Simulation summary

With GGA-PBEsol, we obtain for W substituting for Ta (14-fold site) in Ta6MnAl6 [R-3m] (1 in 24) (remark: not the ground state) a substitution energy of 0.28 eV. Calculations on a Ga atom occupying a Si lattice site (Ga(Si)) (site 3 of 5) in ordered Sn0.1875Si0.3125Ge0.5 [No. 6] (1 out of 10) with PET-OMAD-S (machine-learned potential) yield a substitution energy of -0.21 eV. With r²SCAN, we obtain for a La atom occupying a Ba lattice site (La(Ba)) (site 2 of 2) in BaSb [No. 189] (1 out of 18) (remark: doubtful) a substitution energy of 0.12 eV. Calculations on a P atom occupying a N lattice site (P(N)) in BiCsN [No. 12] (1 out of 8) with r²SCAN yield a substitution energy of 0.46 eV. Calculations on a Lu atom occupying a Sn lattice site (Lu(Sn)) in Sn2Mn [No. 140] (1 out of 16) with PET-OMat-S (machine-learned potential) yield a substitution energy of -0.55 eV. Calculations on a Ge atom occupying an In lattice site (Ge(In)) in Mn2InScO6 [No. 146] (1 out of 4) with r²SCAN+rVV10 yield a substitution energy of 0.80 eV. Calculations on a Pb atom occupying a Mg lattice site (Pb(Mg)) in ordered Mg0.5Zn0.5Sc2Ag [No. 166] (1 out of 4) with MS-PBEl (remark: doubtful: it includes the strain energy of another functional's geometry) yield a substitution energy of -1.09 eV. With HSE, we obtain for Mn substituting for Mo (8-fold site) in TaMo4 [I4/mmm] (1 in 20) (remark: doubtful: it includes the strain energy of another functional's geometry) a substitution energy of 1.22 eV.